| formula | symmetry | system | functional | remark | energy to exchange two nearby atoms [eV] |
|---|---|---|---|---|---|
| CaV4O10 | Pmm2, No. 25 | Ca/V site exchange, charge: 0 | r2SCAN+U | - | 1.81 |
| Hg2CdZnS4 | I-42m, No. 121 | Cd_Hg + Hg_Cd antisite pair, charge: 0 | DFT (r2SCAN) | - | -0.01 |
| CsCl-type cobalt monosilicide | Pm-3m, No. 221 | Co_Si + Si_Co antisite pair, charge: 0 | DFT (r2SCAN) | - | 2.49 |
| Sr2IrO5 | Pnma, No. 62 | Ir_Sr + Sr_Ir antisite pair, charge: 0 | DFT (r2SCAN) | ends as another defect, in which an exchanged atom lies far from the site that it was given; Another defect let the crystal relax to a form that is 4 meV per atom lower, so the crystal is unstable at 0 K | 5.40 |